First-principles data

glassy InGaZnO4, O atom (bonded to 1 In, 2 Ga and 1 Zn; 3.80 Å from the defect) at interstitial H (charge +1; as a hydroxyl; nearest metals Zn at 2.2 Å, In at 2.5 Å, In at 2.6 Å, Ga at 2.6 Å and In at 2.7 Å) / LAK on r2SCAN geometries (remark: such values missed their lab check; a learned potential made the glass) / ¹⁷O NMR quadrupolar coupling parameter C_Q 3.57 MHz